DFT results

We ran HSE06 on interstitial H near the interface of pseudomorphic Ge on Si(001) (0.0 Å into the Si from interface 1, bonded to 1 Ge + 1 Si at charge +1, bonded to 1 Si at charge -1) (remark: one site in one model; this method missed its lab check) and found that its one third of the trace of the 73Ge hyperfine tensor A, atom with the most spin, charge state 0 is -45.0 MHz.

When a Ge vacancy near the interface of pseudomorphic Si0.5Ge0.5 on Si(001) (7.7 Å into the Si0.5Ge0.5 from interface 1, at a site bonded to 3 Ge + 1 Si) is calculated with HSE06 (remark: one site in one model; this method missed its lab check), the one third of the trace of the 73Ge hyperfine tensor A, atom with the most spin, charge state +1 is -107.3 MHz.

We ran HSE06 on near-interface O interstitial in HfO2/Ge(001) (0.5 Å into the Ge from interface 1, the upper (001) face of Ge against HfO2, bonded to 2 Ge at charge +2, bonded to 1 Ge + 1 Hf at charge -2) (remark: one site in one model; this method missed its lab check) and found that its one third of the trace of the 73Ge hyperfine tensor A, atom with the most spin, charge state +1 is -183.8 MHz.

We ran HSE06 on near-interface H interstitial in Al2O3/Ge(001) (0.2 Å into the Ge from interface 1, the upper (001) face of Ge against Al2O3, bonded to 1 O at charge +1, bonded to 1 Ge at charge -1) (remark: one site in one model; this method missed its lab check) and found that its one third of the trace of the 73Ge hyperfine tensor A, atom with the most spin, charge state 0 is -26.1 MHz.